DFT results

orthorhombic OsPt2(0 3 1) in Immm, orthorhombic
functional: DFT (r2SCAN)
surface energy: 2.0 J/m2

tetragonal RuBe8Ge7P16(1 0 3) in P-4, tetragonal
functional: DFT (r2SCAN)
remark: may be polar
surface energy: 1.2 J/m2

monoclinic Tl3CdCl5(1 0 -1) in C2/m, monoclinic
functional: r2SCAN+rVV10
surface energy: 0.2 J/m2

tetragonal NiGa2(1 1 1) in I4/mmm, tetragonal, spin-restricted
functional: DFT (r2SCAN)
surface energy: 1.3 J/m2

trigonal HfAl2Ge2(01-12) in P-3m1, trigonal
functional: DFT (r2SCAN)
surface energy: 0.8 J/m2

TaNb5Se8 in Pm, (001) surface
functional: DFT (r2SCAN)
surface energy: 0.6 J/m2

cubic Ta6NiOs(2 0 1) in Pm-3, cubic, spin-restricted
functional: DFT (r2SCAN)
surface energy: 3.0 J/m2

monoclinic CaTiTeO6(1 0 -1) in P21/c, monoclinic
functional: DFT (r2SCAN)
surface energy: 0.9 J/m2